| formula | case | method | remark | result |
|---|---|---|---|---|
| clean (0001) surface of ruthenium | reaction C6H6N* + H2O → aniline + OH* at a full inhibitor layer of aniline (bound by aniline → C6H6N* + ½ H2; 1.9 per nm²), 1.57 nm² cell, gas at 10 Pa | transition-state theory on rev-vdW-DF2//r²SCAN+rVV10 | r2SCAN+rVV10 missed its lab check on layers' densities and losses; the loss may only thin the layer | log10 of the net rate per site in s⁻¹, ignoring competing reactions (150 °C) -15.1; log10 of the net rate per site in s⁻¹, ignoring competing reactions (250 °C) -10.7; log10 of the net rate per site in s⁻¹, ignoring competing reactions (350 °C) -7.7; log10 of the net rate per site in s⁻¹, ignoring competing reactions (450 °C) -5.6 |
| amorphous Si3N4 with 4.3 NH2 and 4.3 NH per 100 Å² of surface | reaction N-H* + SiH3Cl → N-SiH2Cl* + H2, 1.16 nm² cell, gas at 10 Pa | transition-state theory on r²SCAN+rVV10 | this method missed its lab check on sticking probabilities; its edge-sharing tetrahedra may be unusually reactive; one patch of a glass that a learned potential made; other bonds change too; the slab has a lower form; with estimated vibrations | log10 of the net rate per site in s⁻¹, ignoring competing reactions (150 °C) -8.0; log10 of the net rate per site in s⁻¹, ignoring competing reactions (250 °C) -6.4; log10 of the net rate per site in s⁻¹, ignoring competing reactions (350 °C) -5.4; log10 of the net rate per site in s⁻¹, ignoring competing reactions (450 °C) -4.6 |
| clean (110) surface of tungsten | reaction Si2Cl6 → Si2Cl5* + Cl* at a full inhibitor layer of butanethiol (bound by BuSH → C4H9* + S* + ½ H2; 2.7 per nm²), 1.48 nm² cell, gas at 10 Pa | transition-state theory on optB88-vdW//r²SCAN+rVV10 | not checked against measurements; an unconfirmed saddle; the product can fall back, so it assumes a further step that takes 1 s; with estimated vibrations | log10 of the net rate per site in s⁻¹, ignoring competing reactions (250 °C) -9.1; log10 of the net rate per site in s⁻¹, ignoring competing reactions (400 °C) -10.1; log10 of the net rate per site in s⁻¹, ignoring competing reactions (550 °C) -10.8 |
| OH-terminated amorphous Al2O3 (7.2 OH nm⁻²) | reaction [C6H6N]* + MoCp2H2 → H* + [C6H6N]MoH(C5H5)2 (MoCp2H2 = bis(cyclopentadienyl)dihydridomolybdenum) at a full inhibitor layer of aniline (bound by aniline + OH* → C6H6N* + H2O; 4.5 per nm²), less one molecule per cell,, 1.11 nm² cell, gas at 10 Pa | transition-state theory on r²SCAN+rVV10 | not checked against measurements; from a constrained structure, not a true saddle; one patch of a glass that a learned potential made; the slab has a lower form; with estimated vibrations | log10 of the net rate per site in s⁻¹, ignoring competing reactions (150 °C) -29.3; log10 of the net rate per site in s⁻¹, ignoring competing reactions (250 °C) -23.9; log10 of the net rate per site in s⁻¹, ignoring competing reactions (350 °C) -20.1 |
| Cu2O(100) with 5.6×10¹⁴ cm⁻² bridging OH (copper native oxide model) | reaction O-H* + Ru(EtCp)(NC4H4) → O-Ru(EtCp)* + pyrrole (Ru(EtCp)(NC4H4) = (ethylcyclopentadienyl)(pyrrolyl)ruthenium), 1.43 nm² cell, gas at 10 Pa | transition-state theory on rev-vdW-DF2//r²SCAN+rVV10 | this method missed its lab check on sticking probabilities; a higher saddle may lie on the way | log10 of the net rate per site in s⁻¹, ignoring competing reactions (150 °C) -5.9; log10 of the net rate per site in s⁻¹, ignoring competing reactions (250 °C) -5.1; log10 of the net rate per site in s⁻¹, ignoring competing reactions (350 °C) -4.5; log10 of the net rate per site in s⁻¹, ignoring competing reactions (450 °C) -4.0 |
| clean (111) surface of copper | reaction Ru(EtCp)2 → C14H17Ru* + H* (by C-H scission; Ru(EtCp)2 = bis(ethylcyclopentadienyl)ruthenium) at a full inhibitor layer of acetylacetone (enol) (bound by Hacac → C5H7O2* + ½ H2; 2.7 per nm²), 1.48 nm² cell, gas at 10 Pa | transition-state theory on r²SCAN+rVV10 | not checked against measurements; an unconfirmed saddle; assumes that the H is carried off; the inhibitors move aside, over an unknown barrier; with estimated vibrations | log10 of the net rate per site in s⁻¹, ignoring competing reactions (150 °C) -10.7; log10 of the net rate per site in s⁻¹, ignoring competing reactions (250 °C) -8.8; log10 of the net rate per site in s⁻¹, ignoring competing reactions (350 °C) -7.4 |
| bare TiN(100) slab | reaction MoO2Cl2 → MoO2Cl* + Cl* at a full inhibitor layer of benzotriazole (bound by benzotriazole → C6H4N3* + ½ H2; 5.0 per nm²), 1.78 nm² cell, gas at 10 Pa | transition-state theory on optB88-vdW//r²SCAN+rVV10 | not checked against measurements; its electronic state is in doubt; the product can fall back, so it assumes a further step that takes 1 s; with estimated vibrations | log10 of the net rate per site in s⁻¹, ignoring competing reactions (250 °C) -25.9; log10 of the net rate per site in s⁻¹, ignoring competing reactions (400 °C) -20.7; log10 of the net rate per site in s⁻¹, ignoring competing reactions (550 °C) -19.0 |
| amorphous HfO2 with 6.7 OH per nm² | reaction O-H* + HfI4 → O-HfI3* + HI at a full inhibitor layer of acetylacetone (enol) (bound by Hacac + OH* → C5H7O2* + H2O; 3.3 per nm²), 1.19 nm² cell, gas at 10 Pa | transition-state theory on rev-vdW-DF2//r²SCAN+rVV10 | not checked against measurements; a surface atom is drawn up, over an unknown barrier; an unconfirmed saddle; one patch of a glass that a learned potential made; with estimated vibrations | log10 of the net rate per site in s⁻¹, ignoring competing reactions (150 °C) -9.4; log10 of the net rate per site in s⁻¹, ignoring competing reactions (250 °C) -7.9; log10 of the net rate per site in s⁻¹, ignoring competing reactions (350 °C) -6.9 |
| methylated amorphous SiO2 with 2.8 Si-CH3/nm² and 1.4 OH/nm² (model of SiOCH) | reaction O-H* + Ru(EtCp)2 → O-Ru(EtCp)* + EtCpH (Ru(EtCp)2 = bis(ethylcyclopentadienyl)ruthenium) at a full inhibitor layer of butyltrihydroxysilane (bound by Si(nBu)(OH)3 → SiC4H11O3* + H*; 2.8 per nm²), 1.45 nm² cell, gas at 10 Pa | transition-state theory on r²SCAN+rVV10 | not checked against measurements; a higher saddle may lie on the way; a lower path may exist; one patch of a glass that a learned potential made; the slab may have a lower form; with estimated vibrations | log10 of the net rate per site in s⁻¹, ignoring competing reactions (150 °C) -37.5; log10 of the net rate per site in s⁻¹, ignoring competing reactions (250 °C) -30.6; log10 of the net rate per site in s⁻¹, ignoring competing reactions (350 °C) -25.8 |
| Si(100)-(2×1), with one H on each dimer atom | reaction Si-H* + SiCl4 → Si-Cl* + SiHCl3, 1.18 nm² cell, gas at 10 Pa | transition-state theory on HSE06-D3(BJ)//r²SCAN+rVV10 | r2SCAN+rVV10 missed its lab check on sticking probabilities | log10 of the net rate per site in s⁻¹, ignoring competing reactions (150 °C) -13.7; log10 of the net rate per site in s⁻¹, ignoring competing reactions (250 °C) -11.0; log10 of the net rate per site in s⁻¹, ignoring competing reactions (350 °C) -9.1; log10 of the net rate per site in s⁻¹, ignoring competing reactions (450 °C) -7.8 |
| OH-terminated amorphous Ta2O5 (4.7 OH nm⁻²) | reaction [C6H5N]H* + Hf(NMe2)4 → [C6H5N]Hf(NMe2)3* + HNMe2 (Hf(NMe2)4 = tetrakis(dimethylamido)hafnium) at a full inhibitor layer of aniline (bound by aniline + OH* → C6H6N* + H2O; 3.9 per nm²), 1.27 nm² cell, gas at 10 Pa | transition-state theory on HSE06-D3(BJ)//r²SCAN+rVV10 | not checked against measurements; from a constrained structure, not a true saddle; one patch of a glass that a learned potential made; the slab has a lower form; with estimated vibrations | log10 of the net rate per site in s⁻¹, ignoring competing reactions (150 °C) -17.5; log10 of the net rate per site in s⁻¹, ignoring competing reactions (250 °C) -15.4; log10 of the net rate per site in s⁻¹, ignoring competing reactions (350 °C) -14.0 |
| OH-terminated amorphous TiO2 (4.1 OH nm⁻²) | reaction O-H* + MoO2Cl2 → O-MoOCl2(OH)*, 1.46 nm² cell, gas at 10 Pa | transition-state theory on HSE06-D3(BJ)//r²SCAN+rVV10 | r2SCAN+rVV10 missed its lab check on sticking probabilities; a lower path may exist; one patch of a glass that a learned potential made; the product can fall back, so it assumes a further step that takes 1 s; with estimated vibrations | log10 of the net rate per site in s⁻¹, ignoring competing reactions (150 °C) -1.6; log10 of the net rate per site in s⁻¹, ignoring competing reactions (250 °C) -1.6; log10 of the net rate per site in s⁻¹, ignoring competing reactions (350 °C) -3.5; log10 of the net rate per site in s⁻¹, ignoring competing reactions (450 °C) -5.0 |